First-principles data

Calculations on the reaction Ru(Me-amd)(CO)* → Ru(CO)* + Me-amd* on Al/Ru-terminated RuAl(110) (Me-amd: N,N'-dimethylacetamidinate) with harmonic transition-state theory on optB88-vdW//rev-vdW-DF2 (remark: the same calculation in rev-vdW-DF2 missed its lab check on barriers) yield a base-10 logarithm of the forward reaction rate constant in s⁻¹ at 200 °C of 6.2, a base-10 logarithm of the forward reaction rate constant in s⁻¹ at 300 °C of 7.4, a base-10 logarithm of the forward reaction rate constant in s⁻¹ at 400 °C of 8.2 and a log10(k_rev/s⁻¹) at 300 °C, per site at unit coverages of 11.0.

With harmonic transition-state theory on r2SCAN+rVV10//rev-vdW-DF2, we obtain for the reaction Ru(C6H6)(chd)* → Ru(chd)* + C6H6* on Ru(10-11) (chd: 1,3-cyclohexadiene) (remark: the same calculation in rev-vdW-DF2 missed its lab check on barriers; the path may rise further; only an estimate, as no saddle converged; further bonds break past the saddle) a base-10 logarithm of the forward reaction rate constant in s⁻¹ at 200 °C of 8.2, a base-10 logarithm of the forward reaction rate constant in s⁻¹ at 300 °C of 9.0, a base-10 logarithm of the forward reaction rate constant in s⁻¹ at 400 °C of 9.5 and a log10 of the reactive sticking probability at 300 °C of 0.0.

With harmonic transition-state theory on RPBE//rev-vdW-DF2, we obtain for the reaction EtCpH* → (EtCp)* + H* on Rh(100) (EtCpH: 1-ethylcyclopentadiene) a base-10 logarithm of the forward reaction rate constant in s⁻¹ at 200 °C of 12.0, a base-10 logarithm of the forward reaction rate constant in s⁻¹ at 300 °C of 12.2, a base-10 logarithm of the forward reaction rate constant in s⁻¹ at 400 °C of 12.4, a log10(k_rev/s⁻¹) at 300 °C, per site at unit coverages of 3.4 and a log10 of the reactive sticking probability at 300 °C of -0.1.

With harmonic transition-state theory on rev-vdW-DF2, we obtain for the reaction Hf(N(CH3)2)* → Hf(CH3NCH2)* + H* on Si-terminated HfSi(210) (axes b < c < a) (remark: this method missed its lab check on barriers; the barrier may be too low, as DFT didn't follow the whole path) a base-10 logarithm of the forward reaction rate constant in s⁻¹ at 200 °C of 6.1, a base-10 logarithm of the forward reaction rate constant in s⁻¹ at 300 °C of 7.5, a base-10 logarithm of the forward reaction rate constant in s⁻¹ at 400 °C of 8.5 and a log10(k_rev/s⁻¹) at 300 °C, per site at unit coverages of 7.7.

Calculations on the reaction SiHBr2* → SiHBr* + Br* on Si-terminated tetragonal WSi2(112) with harmonic transition-state theory on rev-vdW-DF2 (remark: this method missed its lab check on barriers; no saddle, as the path falls straight to the products) yield a base-10 logarithm of the forward reaction rate constant in s⁻¹ at 200 °C of 11.3, a base-10 logarithm of the forward reaction rate constant in s⁻¹ at 300 °C of 11.4 and a base-10 logarithm of the forward reaction rate constant in s⁻¹ at 400 °C of 11.5.

With harmonic transition-state theory on optB88-vdW//rev-vdW-DF2, we obtain for the reaction ZrCp2Cl* + AlH3Cl* → ZrHCp2Cl* + AlH2Cl* on Al-terminated D023-ZrAl3(110) (remark: the same calculation in rev-vdW-DF2 missed its lab check on barriers; the path may rise further; the barrier may be far too high, as the path may not begin at the reactant's lowest pose; only an estimate, as no saddle converged; further bonds break past the saddle) a log10(kf/s⁻¹) at 200 °C, per site at unit coverages of 5.5, a log10(kf/s⁻¹) at 300 °C, per site at unit coverages of 6.9, a log10(kf/s⁻¹) at 400 °C, per site at unit coverages of 7.8 and a log10(k_rev/s⁻¹) at 300 °C, per site at unit coverages of 2.4.

With harmonic transition-state theory on RPBE//rev-vdW-DF2, we obtain for the reaction Ir(EtCp)(cod)* + O* → Ir(cyclo[C(CH2CH2)CHCHCHCH])(cod)* + OH* on Ir(100) (cod: 1,5-cyclooctadiene) (remark: a lower path, on which other bonds change too, may exist) a log10(kf/s⁻¹) at 200 °C, per site at unit coverages of -0.4, a log10(kf/s⁻¹) at 300 °C, per site at unit coverages of 1.9 and a log10(kf/s⁻¹) at 400 °C, per site at unit coverages of 3.4.

With harmonic transition-state theory on optB88-vdW//rev-vdW-DF2, we obtain for the Si2H6* → SiH3SiH2* + H* step on Si-terminated CoSi2(111) at a PF3 precoverage of 1.8 nm⁻² (A = 1.12 nm²) (remark: the same calculation in rev-vdW-DF2 missed its lab check on clean surfaces' barriers; the barrier may be far too high, as the top wasn't joined to the reactant; no saddle, as the path falls straight to the products) a base-10 logarithm of the forward reaction rate constant in s⁻¹ at 200 °C of 7.3, a base-10 logarithm of the forward reaction rate constant in s⁻¹ at 300 °C of 8.1 and a base-10 logarithm of the forward reaction rate constant in s⁻¹ at 400 °C of 8.7.